DFT results

Task: estimate the mBJ result for Na2CaSnO4 [No. 12] (remark: doubtful).
Answer: computed direct band gap 0.146 eV

Q: What does rSCAN give for ZrSi5C2Ge4 [No. 8] (remark: doubtful)?
A: The N(E) within ~0.4 eV of E_F is 0.068 states/eV per atom.